## La2FeScO6 (R-3)
r²SCANh results
remark: not the ground state
largest atomic spin magnetic moment: 4.034 μ_B

## monoclinic ordered Zr0.5Ti0.5Ge2O6 (C2), [001]–[010] shear strain: +1.2%
MACE-MPA-0 (machine-learned potential) results
E_strain: 0.265 meV/atom
shearing stress: 0.500 GPa